DFT results

- PtAgCuAl (space group Pmmm, orthorhombic), +1.5% shear, axes [010] and [100]: LDA N(E) within ~0.2 eV of E$_F$ 0.367 states/eV per atom, ⟨v$_F$⟩ 7.080 10⁵ m/s, energy relative to the unstrained structure 1.093 meV atom⁻¹, shear stress 1.629 GPa
- LiCe$_2$OsO$_6$ (space group P2$_1$/c, monoclinic): SevenNet-0 (machine-learned potential) formation energy from the elements -2.50 eV atom⁻¹